[PBEsol on HSE06 geometries] wurtzite GaN in P63mc, As on N's site next to a vacancy of Ga, charge -2, spin 1/2, about Cs symmetry, nucleus: Ga with 4 N at 1.94 to 1.95 Å, 5.41 Å from the atom with the most spin, mean of 2 alike: CQ(⁶⁹Ga) = 2.81 MHz, Voronoi atomic spin population ρ = 0.004 electrons